diamond cubic silicon, zirconium at an interstitial site, charge 0, spin 1, about C3v symmetry, nucleus: Si with 4 Si at 2.34 to 2.47 Å and 1 Zr at 2.78 Å, 2.78 Å from the atom with the most spin, mean of 3 alike by DD-PBE0 on HSE06 geometries (remark: the ground state is unsure; not fully relaxed) => Voronoi atomic spin population ρ 0.116 electrons